Calculated properties

At the RPBE//rev-vdW-DF2 level, the reaction CH3CH2C(O)CHCCHC* → CH3CHC(O)CHCCHC* + H* on Ru(0001) (remark: not checked against measurements) shows an energy change of the surface reaction, each species adsorbed on its own of 0.02 eV.
According to r2SCAN, substitutional F at the O site in a-InGaZnO with In:Ga:Zn = 1:1:2 (O site, original bond lengths 1.90 Å (Ga), 2.08 Å (Zn), 2.09 Å (In), 2.25 Å (Zn)) (remark: a learned potential made the glass; not checked against measurements; one site in one model; includes a lasting rearrangement of the glass) has a V_O filling energy per ½F₂ (charge 0 vacant, +1 occupied, εF at the CBM, negative if energy is released) of -3.93 eV and a V_O filling energy per ½F₂ (charge +2 vacant, +1 occupied, εF at the CBM, negative if energy is released) of -3.70 eV.
According to r2SCAN, Sb migration by the vacancy mechanism in 4H-SiC (P63mc) (path: the lowest for long-range travel within one plane, on Si's site, paired with a vacancy of Si, charge +1) (remark: not checked against measurements) has a barrier height for migration of 5.92 eV.
At the LAK on r2SCAN geometries level, an In atom (bonded to 5 O and 1 H; to 6 O without the defect; 1.92 Å from the defect) at an O vacancy holding one H (charge +1; as H on metal; the missing O was bonded to 3 In and 1 Zn; nearest metals Zn at 2.0 Å, In at 2.0 Å, In at 2.7 Å, In at 3.1 Å and Ga at 3.3 Å) in amorphous InGaZnO4 (cooled at 3 K/ps) (remark: such values missed their lab check, which had only other elements; a learned potential made the glass) shows a ¹¹⁵In quadrupolar coupling constant C_Q of -188 MHz.
At the PBEsol on HSE06 geometries level, P on Si's site next to a vacancy of Si in alpha-quartz SiO2 (P3221) (charge 0, spin 1/2, about C1 symmetry, nucleus: O with 1 O at 1.33 Å and 1 Si at 1.69 Å, part of the defect, 1.33 Å from the atom with the most spin) shows an isotropic ¹⁷O HFCC of -10.9 MHz, an anisotropic ¹⁷O hyperfine coupling constant b (A∥ = a + 2b) of -52.6 MHz, a CQ(¹⁷O) of -11.8 MHz and an integrated spin magnetization in the atom's Voronoi volume of 0.298 electrons.
According to TASK, C40 NbSi₂ (P6₂22, no. 180) (remark: not checked against measurements) has a Fermi surface area (both spin channels included) of 15.1 Å⁻², an average Fermi velocity of 5.28 ×10⁵ m/s and a DOS at EF of 0.307 states/(eV atom).
According to scalar-relativistic CCSD(T), an isolated pair of neutral Si and Br atoms (lowest electronic state found, relative to the separate atoms) (remark: not checked against measurements) has a pair interaction energy at an interatomic distance of 1.1 Å of 63.05 eV, a pair interaction energy at an interatomic distance of 1.2 Å of 41.64 eV, a pair interaction energy at an interatomic distance of 1.3 Å of 26.47 eV, a pair interaction energy at an interatomic distance of 1.4 Å of 15.93 eV, a pair interaction energy at an interatomic distance of 1.5 Å of 8.765 eV and a pair interaction energy at an interatomic distance of 1.6 Å of 3.976 eV.
According to RPBE, 6-atom aluminum cluster on the (111) surface of iridium (most favorable adsorption geometry found, cluster unreacted with the surface) (remark: the same calculation in r2SCAN+rVV10 missed its lab check; a larger cell may hold a lower, longer shape) has a detachment energy of one atom to an isolated adatom of 0.49 eV.
At the r2SCAN+rVV10//rev-vdW-DF2 level, the surface reaction CH₃C(CH)CH₂(a) → CH₃C(CH)CH(a) + H(a) on the Si termination of hexagonal MoSi₂(10-11) (remark: the same calculation in rev-vdW-DF2 missed its lab check) shows an energy barrier for the surface reaction from the adsorbed initial state of 0.66 eV.
According to r2SCAN+rVV10, individual Ir atom on free-standing graphene with a pore-6 defect (six atoms of one ring removed) and 6 O substitutionals on the rim sites (remark: this method missed its lab check) has an energy at the penetration transition state, referenced to the free atom of -0.25 eV, a saddle-point energy for Ir permeation through the sheet, relative to bulk Ir of 7.34 eV and an ETS for penetration vs. adatom on the pristine sheet of 0.95 eV.
At the transition-state theory on r2SCAN+rVV10 level, the etch step *TiF + HF(g) → *TiF-F + H (on 1 O) (HF splitting its H-F bond; once the site has reacted with 1 HF) on bare anatase TiO2(101) (1.16 nm² cell) (remark: not checked against measurements) shows a log10(rate/s⁻¹) per free site, from the gas at 1 Torr and 250 °C of 0.3, a log10(rate/s⁻¹) per free site, from the gas at 1 Torr and 600 °C of 1.2, a log10 of the surface reaction rate constant in s⁻¹ at 25 °C, from the adsorbed state of -4.1, a log10 of the surface reaction rate constant in s⁻¹ at 250 °C, from the adsorbed state of 3.3 and a log10 of the surface reaction rate constant in s⁻¹ at 600 °C, from the adsorbed state of 7.2.
At the transition-state theory with Eckart tunneling on PBE0-D3(BJ)//ωB97X-D3(BJ) level, the gas-phase protolysis Si(CH3)3(N(CH3)2) + HCl → SiCl(CH3)2(N(CH3)2) + CH4 (remark: the same calculation in ωB97M-V missed its lab check on rates) shows a log10(k∞/cm³ molecule⁻¹ s⁻¹) at 100 °C of -30.3, a log10(k∞/cm³ molecule⁻¹ s⁻¹) at 200 °C of -26.9, a log10(k∞/cm³ molecule⁻¹ s⁻¹) at 300 °C of -24.6 and a log10(k∞/cm³ molecule⁻¹ s⁻¹) at 400 °C of -23.0.
According to TASK on r2SCAN geometries, Ge:As (Fd-3m, [As] = 3.4×10²⁰ cm⁻³, 0.781% of Ge sites) (non-SOC calculation, ordered array of neutral impurities, host at its undoped r2SCAN lattice constants, conduction band edge defined at L) (remark: not checked against measurements) has an energy shift on doping of the lowest component of the split conduction band minimum of -0.286 eV, a spectral weight (split conduction band edge, lowest level) of 11 %, a doping-induced shift of the second-lowest level of the split conduction band edge of -0.068 eV, a spectral weight carried by the second-lowest level arising from the conduction-band-edge splitting of 10 %, a shift of the third-lowest component of the split CBM relative to the undoped CBM of -0.025 eV and a spectral weight of the third-lowest level into which the conduction band edge splits of 74 %.
At the LAK on r2SCAN geometries level, an H on metal at interstitial H (charge -1) in a-InGaZnO (In:Ga:Zn = 3:1:1) (remark: such values missed their lab check, which had only other elements; a learned potential made the glass; most sites include a lasting rearrangement of the glass; most sites probably have a lower form) shows a mean magnitude of the ²H quadrupolar coupling constant C_Q over 16 sites of 0.056 MHz, a minimum magnitude of the ²H quadrupolar coupling constant C_Q over 16 sites of 0.035 MHz, a ²H quadrupole coupling e²qQ/h (C_Q), largest magnitude among 16 sites of 0.107 MHz, a SD (1σ) of abs(C_Q) for ²H over 16 sites of 0.020 MHz, a size of the quadrupole coupling C_Q of ²H (mean over the 7 sites where it's bonded to 2 In) of 0.048 MHz and a size of the quadrupole coupling C_Q of ²H (mean over the 3 sites where it's bonded to 1 In and 1 Ga) of 0.076 MHz.
According to r2SCAN-D4//PBE0-D3(BJ), the gas-phase reaction AlEt3 + NH3 → AlEt2(NH2) + C2H6 (remark: not checked against measurements) has a heat of reaction at 298 K (ΔH, negative if exothermic) of -112.7 kJ/mol.
At the r2SCAN level, missing N atom near the interface of a Si₂N₂O film on Si(001) (0.4 Å into the amorphous Si2N2O from interface 1, total charge +1, reaction: among the atoms of the N vacancy + H2, a step that breaks Si-Si and H-H and forms Si-H, Si-H and Si-H) (remark: one path at one site in one model; a more direct path may be much lower; the H2 is bound to the site; not checked against measurements) shows a barrier height for the reverse reaction of 1.89 eV.